DFT results

We ran r2SCAN on SrPbTi2O6 (No. 123) and found that its E_f is -2.99 eV per atom.

We ran PBEsol+D3(BJ) on Al3PAs2 (No. 44) and found that its volume is 21.8 Å3/atom.

We ran LDA on GdRu2Ge2 (I4/mmm) (on the lattice of GdRu2Si2) and found that its density of states within about 0.2 eV of the Fermi energy is 0.563 states/eV per atom, its spin polarization near the Fermi level is -10.55 % and its largest single-site spin moment (m_max) is 6.918 μ_B.

When CrTaTe4 (No. 65) is calculated with PBEsol, the magnetic moment is 0.45 μB/atom.

When ordered In0.5Ga0.5Sb (No. 156) is calculated with PBE0 (remark: doubtful: the run may have ended in a false, metastable or unconverged electronic or spin state), the calculated bandgap is 0.62 eV. In experiments on In0.5Ga0.5Sb (alloy, F-43m), the band gap is 0.43 eV.

When layered perovskite KLaTiO4 (+2% (001) biaxial strain, out-of-plane dimension fixed) is calculated with PBEsol, the E_strain is 7.551 meV atom⁻¹ and the mean in-plane stress (negative in compression) is 4.385 GPa.

When Zr3Mo3Si2 (No. 155) (+1% equibiaxial strain in (0001)) is calculated with PBEsol, the density of states within about 0.2 eV of the Fermi energy is 1.040 states/eV per atom, the E_strain is 2.634 meV atom⁻¹ and the mean in-plane stress (negative in compression) is 2.721 GPa.

When double perovskite Cs2InBiBr6 (Fm-3m) is calculated with PBE, the Hill shear modulus is 7.08 GPa, the Young's modulus E in the Hill approximation is 19.00 GPa, the single-crystal elastic constant C11 is 47.20 GPa, the single-crystal elastic constant C12 is 6.48 GPa and the single-crystal elastic constant C44 is 2.83 GPa.

We ran SevenNet-0 (machine-learned potential) on GaAlN2 (P3m1) (P3m1 order with 17% unlike pairs) and found that its volume is 11.2 Å3/atom.

When AuBiO2 (P4mm) is calculated with r2SCAN (remark: doubtful: it includes the strain energy of another functional's geometry), the E_f is -0.39 eV per atom.

When rock-salt strontium monosulfide (No. 225) is calculated with r2SCAN, the calculated lowest direct bandgap is 3.384 eV. When SrS (Fm-3m) is measured, the smallest direct gap is 4.83 eV (NaCl type, single crystal, 2 K, direct gap at X point).

We ran PBEsol on WReO6 (P4/mmm) (at 12 GPa) and found that its calculated bandgap is 0.00 eV.

When HfSnTi2O8 (No. 3) is calculated with HSE06, the calculated bandgap is 4.71 eV.

When zinc-blende ZnSe (F-43m) is calculated with HSE06, the calculated bandgap is 2.52 eV. When it is measured, the band gap is 2.7 eV (p-type).

We ran PBEsol on Sr2HfSnO6 (P4/mmm) and found that its lattice parameter a is 4.096 Å, its c-axis lattice parameter is 8.130 Å, its ρ_calc is 6.919 g/cm3, its avg. NN distance rNN is 2.201 Å, its shortest center-to-vertex distance in the Hf coordination polyhedron is 2.048 Å and its longest Hf–X distance (X = first-shell neighbor) is 2.052 Å.

We ran r²SCAN+rVV10 on FeNbS4 (No. 187) (ferromagnetic order) and found that its magnetic moment is 0.30 μB/atom.